Calculated properties

Within r²SCAN, CaRbPO4 (space group #11) is found to have a m_e* (8° from a*) of 0.50 m_e, an electron m* (∥ b) of 0.51 m_e and an electron effective mass along a direction 8° from [001] of 0.53 m_e.

Within r2SCAN+rVV10, SnPu3Rb3Se8 (space group #166) is found to have a magnetic moment per atom of 0.97 μB/atom.

Fe8Nb3Hf (space group #156) was studied in r²SCAN, where its Fermi-level density of states g(E_F) in the presence of SOC equals 0.81 per eV per atom and its cohesive energy including spin-orbit coupling equals 5.24 eV/atom.

CuLa2As3O (space group #62) was studied in r²SCAN, where its main component V_zz of the EFG tensor at Cu equals 0.68 ×10²¹ V/m², its Cu quadrupolar asymmetry parameter η_Q equals 0.42, its magnitude of the Cu quadrupole coupling constant equals 3.61 MHz, its highest nuclear quadrupole resonance frequency of copper equals 1.86 MHz, its main component V_zz of the EFG tensor at O equals 0.78 ×10²¹ V/m² and its O quadrupolar asymmetry parameter η_Q equals 0.08.